DFT (PBEsol) gives HfZrMoSi2 (space group Cmmm, No. 65) a longitudinal wave velocity of the polycrystalline aggregate of 6.303 km s⁻¹, a polycrystalline transverse sound velocity of 3.725 km s⁻¹ and a Debye characteristic temperature from elastic data of 482.4 K.

DFT (LDA) gives the As(Ge) defect (site 2 of 6) in Ge6Si5C (space group Pm, No. 6) (1 in 12) an electronic DOS in a window of about ±0.4 eV centered on the Fermi energy of 0.144 states/eV per atom.

DFT (r2SCAN) predicts that Pd substituting for Pt in MgIrPtZn (space group F-43m) (1 in 8) has an a-axis lattice constant of 6.112 Å, a doped-site bond distance d_avg, averaged over the 8 nearest neighbours of 2.641 Å and a volume change per atom of -0.006 %.

DFT (r2SCAN) predicts that the (10-10) surface of δ-Pd2Al3 (space group P-3m1, No. 164) (18.2 Å film) has an avg. NN distance rNN of 2.512 Å, a slab thickness between the outermost nuclei of 16.85 Å and a shortest nearest-neighbor distance of 2.446 Å.

DFT (LDA) gives a neutral Xe interstitial in Sr2YS3 (space group P-3m1) (24-atom cell, from the pure elements) (remark: doubtful: it includes the strain energy of another functional's geometry) a formation enthalpy of 6.07 eV.

HSE12 gives laurionite-type BaHOCl a calculated minimum vertical band gap of 7.108 eV.

DFT (r2SCAN) predicts that Ba4Sr3MgSi4 (space group Pm, No. 6) has a ΔHf of -0.44 eV per atom.

DD-r²SCANH predicts that B3 beryllium selenide has a calculated largest energy gap near the Fermi level of 4.075 eV and a calculated energy gap between occupied and unoccupied states of 4.075 eV. As measured, it has a band gap of 4.3 eV (adamantine, 300 K).

r²SCAN+D3(BJ) predicts that SrPtPoO6 (space group P312, No. 149) has an average volume per atom of 14.8 A^3/atom.

DFT (PBEsol) gives the (100) surface of FeCo5Ni2 (space group I4/mmm, No. 139) (8.7 Å film) an electronic DOS in a window of about ±0.2 eV centered on the Fermi energy of 1.259 states/eV per atom, a spin polarization around the Fermi energy of -70.93 % and a largest on-site spin moment of 2.870 Bohr magnetons.

SOGGA11 gives CaMnRuP2 (space group F222, No. 22) an electronic DOS in a window of about ±0.4 eV centered on the Fermi energy of 0.720 states/eV per atom, a spin polarization around the Fermi energy of -20.89 % and a largest on-site spin moment of 0.591 Bohr magnetons.

DFT (r2SCAN) predicts that FeCo2Ge2 (space group Pmma, No. 51) has a net magnetization of 0.66 Bohr magnetons per atom.

DFT (r2SCAN) predicts that the (110) surface of Ag2GeTe3 (space group Cmc21, No. 36) (19.8 Å film) has an ionization potential (IP) of 5.13 eV.

r²SCAN+rVV10 predicts that a neutral K vacancy (site 2 of 3) in K3AlO3 (space group C2/m) (28-atom cell, from the pure elements) has a formation enthalpy of 3.55 eV.

DFT (PBEsol) gives Nb2Mo6C3N5 (space group P3m1, No. 156) an electronic DOS in a window of about ±0.4 eV centered on the Fermi energy of 0.325 states/eV per atom.

DFT (LDA) predicts that the Si(C) defect in TiTaC2 (space group I41/amd, No. 141) (1 in 16) has an electronic DOS in a window of about ±0.4 eV centered on the Fermi energy of 0.306 states/eV per atom.